formula & system & theory & remark & piezoelectric modulus e$_{33}$ [C/m2] & piezoelectric modulus e$_{31}$ [C/m2] & piezoelectric modulus e$_{32}$ [C/m2] & piezoelectric modulus e$_{15}$ [C/m2] & piezoelectric modulus e$_{24}$ [C/m2] \\
\hline
polar o-Hf$_{0.5}$Zr$_{0.5}$O$_{2}$ with 6.25% of the cations replaced by Te & cell and ions relaxed to zero stress, single Hf$_{15}$Zr$_{15}$Te$_{2}$O$_{64}$ SQS cell, single-domain state, 1 along the long axis, 3 along P measured from the fluorite phase & DFT-HSE06 & not checked against measurements & -0.96 & -1.87 & -1.29 & -0.34 & 0.57 \\